First-principles data

compound & case & theory & remark & log10 kf (kf in s⁻¹, ZPE-corrected) at 125 °C & log10 kf (kf in s⁻¹, ZPE-corrected) at 400 °C & log10 of the ZPE-corrected reverse rate constant in s⁻¹ at 125 °C & log10 of the ZPE-corrected reverse rate constant in s⁻¹ at 400 °C \\
\hline
an O vacancy near the interface of SiO2 on Si(001) (model 2) & 1.4 Å into the Si from interface 1, total charge 0, reaction: Si-Si + HF → Si-F + H-Si & RPBE + transition-state theory with a kT/h prefactor & one path at one site in one model; may include a change elsewhere in the stack; not checked against measurements & -2.2 & 4.2 & -6.1 & 1.9 \\
O vacancy near the SiO2/strained-Si0.75Ge0.25(001) interface, strain set by Si & 0.9 Å into the Si0.75Ge0.25 from interface 1, total charge 0, reaction: Si-Si + H2O → Si-OH + H-Si & HISS + transition-state theory with a kT/h prefactor & one path at one site in one model; not checked against measurements & 1.6 & 6.4 & -9.5 & -0.1 \\
Si dangling bond backed by two C and one N near the nitrided SiO$_{2}$/4H-SiC(11-20) interface & 0.6 Å into the 4H-SiC from interface 2, total charge 0, reaction: Si-H → bare Si + H in a nearby bond & RPBE + transition-state theory with a kT/h prefactor & one path at one site in one model; the bonds that change differ from those named; the same calculation in HSE06 missed its lab check & -23.8 & -8.6 & 8.8 & 10.7 \\